Computed values

Q: What does optB88-vdW//rev-vdW-DF2 give for the decomposition of surface-bound Al(CH<sub>3</sub>)<sub>2</sub>Cl to surface-bound Al(CH<sub>3</sub>)<sub>2</sub> and Cl on Al-terminated RuAl(100) bearing an EtCp precoverage of 2.5 per nm² (1.61 nm² cell) (remark: the same calculation in rev-vdW-DF2 missed its lab check on clean surfaces' barriers; the saddle has no imaginary mode on a rigid slab; the layer rearranges into a higher form than its reference, and a lower one may exist; the search may have missed a lower arrangement of the layer; the clean surface's cell may differ in width; it binds differently on the clean surface)?
A: The change in transition-state energy from the clean surface, with both energies relative to the gas is 0.66 eV.

Task: estimate the DD-r2SCAN result for a pair made of fluorine replacing oxygen and hafnium replacing silicon in quartz (SiO<sub>2</sub>) (space group P3<sub>2</sub>21) (net spin 0 μB at charge +1 and 1 μB at charge 0, in a metastable form at charge +1) (remark: it has rearranged away from the named sites; one charge is never the lowest (negative U); such values missed their lab check).
Answer: structural relaxation energy of the q = +1 state from the atomic positions of the q = 0 state 4.18 eV and structural relaxation energy of the q = 0 state from the atomic positions of the q = +1 state 2.33 eV

Q: What does LAK on r2SCAN geometries give for an O atom (bonded to 2 Ga and 1 Zn; to 1 In, 1 Ga and 1 Zn without the defect; 3.40 Å from the defect) at an O vacancy with one H 3.9 Å away (charge -1; as H on metal; the missing O was bonded to 1 In, 2 Ga and 1 Zn; the metals nearest to the vacant site are Zn at 1.5 Å, Ga at 1.8 Å, Ga at 2.1 Å, Zn at 2.6 Å and In at 3.6 Å) in amorphous In-Ga-Zn-O (In:Ga:Zn = 2:3:1) (remark: such values missed their lab check; a learned potential made the glass; metals trap two of the electrons, and in HSE06 such forms are almost never as stable as charge +1)?
A: The electric quadrupole coupling constant C_Q of the O-17 nucleus is 4.71 MHz.

Q: What does HSE06 give for technetium replacing aluminum in wurtzite AlN (net spin 2 μB at charge +2 and 1 μB at charge +1) (remark: such values missed their lab check)?
A: The structural relaxation energy of the q = +2 state from the atomic positions of the q = +1 state is 0.70 eV, the HR factor, q = +2, starting at the q = +1 geometry is 14, the ħω_eff, charge state q = +2, along the +2/+1 configuration coordinate is 42 meV, the structural relaxation energy of the q = +1 state from the atomic positions of the q = +2 state is 0.70 eV, the HR factor, q = +1, starting at the q = +2 geometry is 14 and the ħω_eff, charge state q = +1, along the +2/+1 configuration coordinate is 42 meV.

Q: What does PBEsol give for a 6-atom Mg cluster on bare RuO2(110) (remark: the slab's magnetism may be an artefact; the same calculation in r2SCAN+rVV10 missed its lab check; reactions weren't searched for, so a lower one may exist)?
A: The energy of the configuration with broken surface bonds relative to the lowest-energy intact one is -3.36 eV.

Q: What does PW6B95-D3(BJ)//ωB97X-D3(BJ) give for the gas-phase ligand-exchange reaction Si(OCH<sub>3</sub>)<sub>4</sub> + Zn(C<sub>2</sub>H<sub>5</sub>)<sub>2</sub> → Si(CH<sub>2</sub>CH<sub>3</sub>)(OCH<sub>3</sub>)<sub>3</sub> + Zn(C<sub>2</sub>H<sub>5</sub>)(CH<sub>3</sub>O) (remark: not checked against measurements)?
A: The molar reaction enthalpy Δ<sub>r</sub>H at T = 298 K is 47.0 kJ mol⁻¹.

Task: estimate the HSE06+D3(BJ) result for a Se vacancy–N complex near the amorphous Al<sub>2</sub>O<sub>3</sub>/monolayer WSe<sub>2</sub> interface (1.6 Å into the monolayer WSe2 from interface 1) (remark: one site in one model; includes a wider rearrangement of the stack; not checked against measurements).
Answer: E<sub>b</sub>(N) at constant q = 0 (vs. free N atom, E<sub>b</sub> > 0 means bound) 6.61 eV, E<sub>b</sub>(N) at constant q = -1 (vs. free N atom, E<sub>b</sub> > 0 means bound) 7.40 eV, passivation energy relative to a free N atom (positive for binding), E<sub>F</sub> at the valence-band edge of monolayer WSe<sub>2</sub> 6.61 eV, binding energy of N relative to the free atom (positive = bound), Fermi energy at the gap centre of monolayer WSe<sub>2</sub> 7.05 eV and E<sub>b</sub> relative to an isolated N atom (positive if bound), E<sub>F</sub> at the conduction-band minimum of monolayer WSe<sub>2</sub> 7.40 eV

Task: estimate the harmonic transition-state theory on optB88-vdW//rev-vdW-DF2 result for the reaction SiI3* → SiI2* + I* on Co/Si-terminated CoSi2(110) (remark: the same calculation in rev-vdW-DF2 missed its lab check on barriers; no saddle, as the path falls straight to the products).
Answer: log10 k<sub>f</sub>(200 °C) in s⁻¹ 10.8, log10 k<sub>f</sub>(300 °C) in s⁻¹ 11.1 and log10 k<sub>f</sub>(400 °C) in s⁻¹ 11.2

Task: estimate the PW6B95-D3(BJ)//ωB97X-D3(BJ) result for an intermediate of the gas-phase ligand exchange ReCl5 + BH3 → ReHCl4 + BH2Cl (triplet, with both the old and the new bonds) (remark: not checked against measurements; strong spin-orbit coupling is left out).
Answer: ΔH(298 K) relative to separated reactants -86.7 kJ mol⁻¹

Q: What does r2SCAN+rVV10 give for AlN:Zn,Zr (16.7 and 16.7 cat%, respectively), layered hexagonal structure with the layers fixed flat (clamped to the wurtzite phase's (0001) plane at +1% biaxial strain, one quasi-random Al32Zn8Zr8N48 cell) (remark: not checked against measurements)?
A: The total energy difference with respect to the wurtzite-phase film is 253.5 meV per formula unit.

Task: estimate the r2SCAN with a full core hole result for an O atom (of a hydroxyl; neighbours Ga at 2.03 Å (which has 5 O), Ga at 2.10 Å (5 O), In at 2.31 Å (6 O); H at 0.971 Å; 0.97 Å from the defect) at interstitial H (charge +1; as a hydroxyl; nearest metals Ga at 2.5 Å, In at 2.6 Å, Ga at 2.6 Å, Ga at 2.7 Å and In at 2.8 Å) in indium gallium oxide (amorphous, 1 In per 1 Ga) (remark: such values missed their lab check; a learned potential made the glass; includes a lasting rearrangement of the glass).
Answer: E<sub>onset</sub>(with defect) − E<sub>onset</sub>(without defect) for the same atom's O K-edge absorption 1.16 eV and shift in the center of gravity of the O K-edge absorption relative to the same atom without the defect 0.92 eV

Q: What does r2SCAN give for Bi on Ta's site in Ta5N6 (space group P63/mcm) (the lowest of the inequivalent sites) (remark: not checked against measurements; the ideal crystal is unstable in this method)?
A: The Bi impurity formation energy, referenced to bulk Bi and bulk Ta is 6.86 eV.